Computed values

a-InGaZnO₄ obtained at a quenching rate of 3 K ps⁻¹, O atom (bonded to 2 Ga and 1 Zn; 3.15 Å from the defect) at an O vacancy (charge +2; the missing O was bonded to 1 In, 1 Ga and 1 Zn; nearest metals Zn at 2.3 Å, Zn at 2.8 Å, Ga at 3.0 Å, Ga at 3.0 Å and In at 3.2 Å) by LAK on r²SCAN geometries (remark: such values missed their lab check; a learned potential made the glass) → C_Q (e²qQ/h) of ¹⁷O -4.59 MHz